- tetragonal As$_{4}$Ca$_{2}$Cu$_{3}$Zn (P$\bar{4}$m2, tetragonal): r²SCAN plasma frequency 4.63 eV, root-mean-square Fermi velocity 10.9 ×10⁵ m/s, λ × ρ$_{0}$ 27.3 ×10⁻¹⁶ Ω m², minimum unscreened plasma frequency 0.77 eV, plasma frequency along the direction where it is highest 5.64 eV, ρλ product along the best axis 18.8 ×10⁻¹⁶ Ω m²
- monoclinic indium selenide bromide (P2$_{1}$/c, monoclinic): r²SCAN+rVV10 principal component of the electric field gradient at the indium site -15.6 ×10²¹ V/m², EFG asymmetry parameter η at the In site 0.50, unsigned quadrupole coupling constant (QCC) of In 292 MHz, highest In NQR frequency 47.6 MHz, principal component of the electric field gradient at the selenium site -11.2 ×10²¹ V/m², EFG asymmetry parameter η at the Se site 0.60
- Pd4Pt2Bi (C2/m): r²SCAN principal component of the electric field gradient at the bismuth site -11.3 ×10²¹ V/m², EFG asymmetry parameter η at the Bi site 0.92, unsigned quadrupole coupling constant (QCC) of Bi 116 MHz, highest Bi NQR frequency 17.9 MHz
- Sc2PtS (Cmcm): r²SCAN modulus of rigidity 50.9 GPa, Young's modulus E 133 GPa, transverse contraction ratio 0.31, ρ 7.13 g cm⁻³, bulk modulus under hydrostatic loading 114 GPa, universal elastic anisotropy index 1.0
- rhombohedral Bi$_{2}$O$_{6}$SrTi (R3, rhombohedral): r²SCAN shifted to the HSE06 gap static index of refraction (electronic only) 2.31, high-frequency dielectric constant 5.34, RI at 589 nm 2.42, long-wavelength birefringence 0.121, birefringence value (Δn) at λ = 589 nm 0.150, Abbe value 17
- cubic K$_{2}$NpO$_{6}$Pu (Fm$\bar{3}$m, cubic): r²SCAN shifted to the HSE06 gap optical absorption edge at 10 μm⁻¹ (direct transitions only) 3.55 eV, α at 589 nm (direct transitions only) 0.00 per μm, ideal solar cell efficiency for a 0.5 μm thick absorber with direct absorption only 3.6 %
- monoclinic CdCu$_{2}$S$_{2}$Se$_{2}$Sn (C2, monoclinic): HSE computed smallest direct band-gap energy E$_{g}$,dir 0.86 eV, computed E$_{g}$ (with SOC) 0.83 eV, computed minimum vertical band gap in the presence of SOC 0.83 eV
- monoclinic F$_{4}$MnZn (C2/c, monoclinic): r²SCAN+U shifted to the HSE06 gap optical absorption edge at 1 μm⁻¹ (direct transitions only) 5.89 eV, computed offset of the absorption onset above the band gap 1.30 eV, optical absorption edge at 10 μm⁻¹ (direct transitions only) 7.51 eV, α at 589 nm (direct transitions only) 0.00 per μm, ideal solar cell efficiency for a 0.5 μm thick absorber with direct absorption only 0.0 %
- LuCoSn (Pnma): r²SCAN average partial charge on lutetium by Bader partitioning 1.54 e, average partial charge on cobalt by Bader partitioning -0.64 e, average partial charge on tin by Bader partitioning -0.90 e
- orthorhombic CLa$_{5}$O$_{4}$ (Immm, orthorhombic): r²SCAN wavelength of the reflectance dip 400 nm, reflectivity at the dip wavelength 15 %
- orthorhombic AlAu$_{4}$La (Cmmm, orthorhombic): r²SCAN (remark: metallic, and in good metals electrons carry most of the heat) ratio of bulk to shear moduli (K/G) 3.23, longitudinal acoustic velocity 3.57 km s⁻¹, transverse sound velocity 1.67 km s⁻¹, Debye velocity 1.88 km s⁻¹, characteristic Debye temperature Θ 205 K, minimum lattice thermal conductivity 0.51 W m⁻¹ K⁻¹
- hexagonal AuSnU (P6$_{3}$/mmc, hexagonal): r²SCAN 6d-projected electron count per U site in the occupied bands 2.5, normalized first moment of the occupied U 6d projected density of states about E$_{F}$ -2.84 eV, 5f-projected electron count per U site in the occupied bands 3.0, normalized first moment of the occupied U 5f projected density of states about E$_{F}$ -0.67 eV, 5d-projected electron count per Au site in the occupied bands 9.5, normalized first moment of the occupied Au 5d projected density of states about E$_{F}$ -5.15 eV